First-principles data

Bi3Hg (space group Pm-3m) | MACE-MPA-0 (machine-learned potential) | average volume per atom 30.5 Å3/atom
ordered Cd0.5Zn0.5F2 (space group Cmmm), pressure: 12 GPa | PBEsol+D3 | lowest zone-center optical phonon frequency (negative if imaginary) -118.5 cm-1
GeSi2O6 (space group C222), +1% uniaxial strain along [001], other dimensions held | r²SCAN | mean distance to the closest neighbouring atom 1.626 Å | shortest Ge–neighbor distance in the first coordination shell 1.730 Å | longest Ge bond length in the first coordination shell 1.730 Å
MnFePd3Ni3 (space group P4mm), -1.5% biaxial strain in the (001) plane, other dimensions held | DFT-LDA | density of states N(E) averaged over approximately EF ± 0.2 eV 0.740 states/eV per atom | spin polarization near EF -26.97 % | largest local magnetic moment (spin contribution) 3.430 μB
Nb3O8V (space group P2/m) | r2SCAN+rVV10 | density of states N(E) averaged over approximately EF ± 0.4 eV 0.400 states/eV per atom | spin polarization near EF 40.29 % | largest local magnetic moment (spin contribution) 1.959 μB
O3SiSn (space group Pm-3m) | GGA-PBE | D_calc 6.327 g/cm3 | mean distance to the closest neighbouring atom 2.009 Å | unit-cell parameter a 3.711 Å | mean Sn-site bond distance (CN = 12) 2.624 Å
ordered In0.5Ga1.5O3 (space group R3), (0001) in-plane biaxial strain of +3%, no out-of-plane cell relaxation | HSE06@PBE | computed band gap 3.37 eV; vs measured: In0.5Ga1.5O3 (alloy): band gap = 4.55 eV (film)
AgMo (space group P4/mmm), (001) in-plane biaxial strain of +2.4% | AM05 | density of states N(E) averaged over approximately EF ± 0.2 eV 0.756 states/eV per atom | average Fermi velocity 5.712 10⁵ m/s | mean in-plane stress (negative in compression) 7.634 GPa
CHfNTi (space group P4/mmm) | WC | formation energy from the elements -1.48 eV per atom
ordered AlP0.25As0.75 (space group P-4m2) | GGA-PBEsol | computed minimum direct band gap 1.317 eV
As2Ga3P (space group I-4m2) | GGA-PBEsol | average volume per atom 21.8 Å3/atom
MgPbO2, sheet | RPBE (remark: doubtful) | electron affinity (EA) 1.71 eV